[RPBE + dilute-defect thermodynamics] RuAl intermetallic in Pm-3m, cubic, 0.2 at% Al above stoichiometry (remark: the same calculation in r2SCAN missed its lab check on diffusion in compounds; uses lower magnetic states in which it wasn't relaxed): effective diffusion activation energy at 300 °C, Al-site vacancy mechanism, E_f + E_m = 5.43 eV, effective diffusion activation energy at 300 °C, Ru-site vacancy mechanism, E_f + E_m = 2.85 eV, apparent diffusion activation energy at 300 °C, Al antisite–vacancy complex mechanism, formation plus migration = 2.92 eV, apparent diffusion activation energy at 300 °C, Ru antisite–vacancy complex mechanism, formation plus migration = 6.98 eV, Q_eff (300 °C, Ru interstitial, formation + migration) = 5.62 eV
[r²SCAN+rVV10] initially unpassivated tungsten (110) surface with hydrogen adsorbed to an areal density of 4.7 atoms/nm², surface unit cell of 0.85 nm²: number of broken back bonds per cell = 0.0
[optB88-vdW//rev-vdW-DF2] CH3I adsorbed on Mo(111) (remark: the same calculation in rev-vdW-DF2 missed its lab check): ΔE_ads (negative for stable adsorption) = -1.13 eV, formation energy taking CH4(g), HI(g) and H2(g) as reference states = -0.49 eV
[rev-vdW-DF2 on r²SCAN+rVV10 geometries] glassy Si2N2O, reaction Si-O + H2 → Si-H + H-O of one molecule with one Si-O bond, one site selected for low final-state energy, d(Si–O) = 1.68 Å, ∠Si–O–Si = 89°, attacked Si with 3 O and 1 N neighbors, leaving O with 2 Si (remark: not checked against measurements; a learned potential made the glass): ΔE(free molecule + empty glass → pre-reaction complex) = 0.34 eV